formula; space group; case; functional; remark; result
V2N; P-31m; Pd on N's site, the lowest of the inequivalent sites; PBEsol on r2SCAN geometries; not checked against measurements; defect formation energy of dissolved Pd, chemical potentials set by bulk Pd and N2 7.20 eV
WN; Pm-3m; Be on W's site; optB86b-vdW on r2SCAN geometries; not checked against measurements; solution energy of Be relative to bulk Be and bulk W 1.96 eV